Simulation summary

1. molybdenum diarsenide in C2/m, (110) surface plane, film 6.1 angstroms in thickness: HSE06 (remark: doubtful: it includes the strain energy of another functional's geometry) E_surf 1.27 J/m^2
2. Co7Si (cobalt silicide) in Fm-3m, aluminum substitutional on silicon (Al_Si), on 1 of 4 sublattice sites: SevenNet-0 (machine-learned potential) substitutional energy 0.05 eV